Calculated properties

GW (G₀W₀@PBE) run on AuBiCl4 (Cmmm), at 6 GPa finished: theoretical minimum direct band gap = 1.918 eV